DFT results

Within r2SCAN, monoclinic CdHgMgMnO<sub>4</sub> [Cm] (remark: not the ground state) is found to have a mean bond length between the Mn site and its 4 nearest neighbours of 1.998 Å. Within PBEsol, monoclinic Mn<sub>2</sub>O<sub>4</sub>V [C2/m] (constrained to the Zn<sub>2</sub>VO<sub>4</sub> lattice) (remark: doubtful) is found to have a mean bond length between the Mn site and its 4 nearest neighbours of 1.972 Å. monoclinic Mn<sub>6</sub>SSe<sub>2</sub>Te<sub>3</sub> [Pm] was studied in r2SCAN (remark: not the ground state), where its mean bond length between the Mn site and its 4 nearest neighbours equals 2.646 Å. Within r2SCAN, Mn4ZnSSeTe3 [Cm] (remark: not the ground state) is found to have a mean bond length between the Mn site and its 4 nearest neighbours of 2.670 Å.